Q: What does r²SCAN give for Ca2SnSe3 [C2/m]?
A: The shear modulus is 32 GPa and the Young's modulus is 79 GPa.

Q: What does r²SCAN give for ZnZr6N4 [Cmcm]?
A: The shear modulus is 110 GPa and the Young's modulus is 277 GPa.